Simulation summary

We ran DFT (PBEsol) on ZrTi₂N₃ in P3̄m1, #164 and found that its density of states within about 0.2 eV of the Fermi level is 0.361 states/eV per atom.

We ran optB88-vdW on a sheet of TiMoSe3Te and found that its density of states within about 0.2 eV of the Fermi level is 0.564 states/eV per atom.

We ran PW91 on rock-salt HfN in Fm-3m and found that its density of states within about 0.2 eV of the Fermi level is 0.299 states/eV per atom and its mean Fermi velocity is 11.04 10⁵ m/s.

We ran optB88-vdW on TiVO₄ in Cmmm, #65 (under uniaxial strain of +1.5% in the [001] direction) and found that its density of states within about 0.2 eV of the Fermi level is 0.561 states/eV per atom, its spin polarisation near the Fermi level is 99.93 % and its largest spin moment on one atom is 0.948 μB.

When TaPtSe₄ in C2/m, #12 (at a pressure of 4 GPa) is calculated with LDA (VWN), the density of states within about 0.2 eV of the Fermi level is 0.573 states/eV per atom.

We ran DFT (PBE) on MoRe in Pm3̄m, #221 (at a pressure of 16 GPa) and found that its density of states within about 0.2 eV of the Fermi level is 0.908 states/eV per atom, its mean Fermi velocity is 6.448 10⁵ m/s and its enthalpy relative to the P3m1 structure is -110.8 meV/atom.

We ran DFT (PBE) on AuBiIn in F4̄3m, #216 and found that its density of states within about 0.2 eV of the Fermi level is 0.598 states/eV per atom.

When MnFeCo₂Ni₄ in Pmm2, #25 is calculated with DFT (PBEsol), the density of states within about 0.2 eV of the Fermi level is 0.991 states/eV per atom, the spin polarisation near the Fermi level is -30.12 % and the largest spin moment on one atom is 3.100 μB.

We ran DFT (PBE) on rock-salt hafnium monocarbide (under uniaxial strain of +2% in the [001] direction, other dimensions fixed) and found that its density of states within about 0.2 eV of the Fermi level is 0.143 states/eV per atom, its energy relative to the unstrained cell is 7.429 meV/atom and its uniaxial stress, positive in tension is 9.174 GPa.

We ran PW91 on Fe₆CoNi in Amm2, #38 and found that its density of states within about 0.2 eV of the Fermi level is 0.915 states/eV per atom, its spin polarisation near the Fermi level is -42.08 % and its largest spin moment on one atom is 2.635 μB.

When As₃Al₂N₂P₃ in R3m, #160 (at a pressure of 2.5 GPa) is calculated with DFT (PBE), the density of states within about 0.2 eV of the Fermi level is 0.168 states/eV per atom.

When Mn₂FeNi in P4mm, #99 (under uniaxial strain of +4.5% in the [100] direction, other dimensions fixed) is calculated with DFT (PBEsol) (remark: doubtful), the density of states within about 0.2 eV of the Fermi level is 1.155 states/eV per atom, the mean Fermi velocity is 2.948 10⁵ m/s, the spin polarisation near the Fermi level is 15.52 %, the largest spin moment on one atom is 1.930 μB, the energy relative to the unstrained cell is 23.99 meV/atom and the uniaxial stress, positive in tension is 15.36 GPa.